First-principles data

ThCr2Si2-type BaPd$_{2}$As$_{2}$, neutral vacant barium site (Va$_{Ba}$), 25-atom cell, from the pure elements
functional: r²SCAN
remark: doubtful: it includes the strain energy of another functional's geometry
E$_{f}$: 4.02 eV

Si, neutral vacancy (Va$_{Si}$), 32-atom cell, from the pure elements
functional: PET-OMat-S (machine-learned potential)
E$_{f}$: 3.71 eV
expt.: Si (Fd-3m): vacancy formation energy = 3.85 eV (neutral vacancy)

cubic MnFeNi$_{6}$ in Fm-3m, cubic, palladium atom occupying a nickel lattice site (Pd$_{Ni}$), 1 in 24
functional: GGA-PBEsol
lattice constant a: 7.035 angstrom
doped-site bond distance d$_{avg}$, averaged over the 12 nearest neighbours: 2.532 angstrom
relative change in mean atomic volume: 1.481 %

2H-SiC in P63mc, neutral C vacancy, under +1.5% of biaxial strain in the (0001) plane, 36-atom cell
functional: PBE+D3
remark: doubtful
net spin magnetic moment per cell: 0.221 μ_B
largest on-site spin moment: 0.057 μ_B

antifluorite Mg2Ge in Fm-3m, neutral Mg vacancy, 24-atom cell, Ge-rich
functional: GGA-PBEsol
remark: doubtful
E$_{f}$: 1.28 eV

TlI, (110) surface slab, about 15 Å thick, with Rb for the outermost Tl
functional: HSE06@PBE
VBM depth below vacuum: 5.14 eV

(101) tetragonal ZnZr$_{2}$ surface in I4/mmm, tetragonal, 9.5 Å film
functional: GGA-PBE
mean distance to the closest neighbouring atom: 2.918 angstrom
geometric slab thickness excluding atomic radii: 7.976 angstrom
minimum interatomic distance: 2.873 angstrom

(10-10) trigonal AuCuSn$_{2}$ surface in P-3m1, trigonal, 3.7 Å film
functional: GGA-PBEsol
work function φ: 4.39 eV

orthorhombic MnFeNi$_{2}$ in Pmmm, orthorhombic
functional: MEAM (force field)
remark: not the ground state
bulk modulus K: 173 GPa

ZrTaSnSe$_{4}$S$_{2}$, two-dimensional crystal
functional: r²SCAN
remark: doubtful: it includes the strain energy of another functional's geometry
heat of formation: -1.00 eV/atom

cubic Cs$_{2}$ZrI$_{6}$ in Fm-3m, cubic
functional: GGA-PBEsol
lattice constant a: 11.54 angstrom
mass density: 4.835 g/cm³
mean distance to the closest neighbouring atom: 3.121 angstrom
minimum interatomic distance: 2.847 angstrom
expt.: a = 11.613 Å (K2PtCl6 type)

Ti2GeNiSi2 in C2
functional: GGA-PBEsol
density of states N(E) averaged over approximately E$_{F}$ ± 0.4 eV: 0.808 states/eV per atom